DFT results

When a surface Hf atom (bonded to 6 O, and to O of the adsorbate; 2.0 Å below the adsorbate-free surface's top heavy atom) beside intact adsorbed MeOH on hydroxyl-terminated monoclinic HfO$_{2}$ ($\bar{1}$11) (terminal OH: 2.3 nm⁻², bridging OH: 2.3 nm⁻², H$_{2}$O: 2.3 nm⁻²) (θ = 0.76 nm⁻²) is calculated with HSE06 ΔSCF on r2SCAN+rVV10 geometries (remark: its lab check passed, but had no case like this; less sure for a transition metal in a compound), the Hf 4f7/2 core-level shift with respect to the substrate line is 0.30 eV. When a Hf atom (in C12H33HfN4, which has no bond to the surface; bonded to 4 N) of reacted Hf(NEtMe)4 (turned into C12H33HfN4 (with H from the slab, with no bond to the surface)) on Ru(0001), with a full layer of H in fcc hollows (coverage 0.63 per nm²) is calculated with r2SCAN ΔSCF on r2SCAN+rVV10 geometries (remark: not checked against measurements; other products may be lower; a charge-transfer final state, so the main line may lie higher; less sure for a transition metal in a compound), the core-level Hf 4f7/2 binding-energy shift (relative to Hf bonded to 4 N in gaseous Hf(NEtMe)4, after adding the adsorbate-free surface's work function) is 1.11 eV and the final-state (screening) part of the Hf 4f7/2 shift (relative to Hf bonded to 4 N in gaseous Hf(NEtMe)4, after adding the adsorbate-free surface's work function) is -1.47 eV. When a Hf atom (bonded to 4 O, and to 3 O of the surface) of intact adsorbed Hf(OiPr)4 on OH-terminated amorphous Al$_{2}$O$_{3}$ (7.2 OH nm⁻²) (θ = 0.45 nm⁻²) is calculated with r2SCAN ΔSCF on r2SCAN+rVV10 geometries (remark: not checked against measurements; one small patch, and a learned potential made the glass; the surface is metastable, as it has a lower form; less sure for a transition metal in a compound), the core-level Hf 4f7/2 binding-energy shift (relative to Hf bonded to 4 O in gaseous Hf(OiPr)4) is 0.04 eV, the initial-state part of the Hf 4f7/2 shift (relative to Hf bonded to 4 O in gaseous Hf(OiPr)4) is 0.81 eV and the final-state (screening) part of the Hf 4f7/2 shift (relative to Hf bonded to 4 O in gaseous Hf(OiPr)4) is -0.77 eV. When a Hf atom (bonded to 4 Cl, and to 2 O of the surface) of intact adsorbed HfCl4 on hydroxylated hexagonal La2O3(0001), with 10.0 OH per nm² (coverage 0.83 per nm²) is calculated with HSE06 ΔSCF on r2SCAN+rVV10 geometries (remark: not checked against measurements; one of several forms of this termination; the surface is metastable, as it has a lower form; a bond of the surface opens; a little less sure, as it converged slowly; less sure for a transition metal in a compound), the Hf 4f7/2 chemical shift referenced to the hafnium atom bonded to 4 Cl in the free HfCl$_{4}$ molecule is -3.98 eV.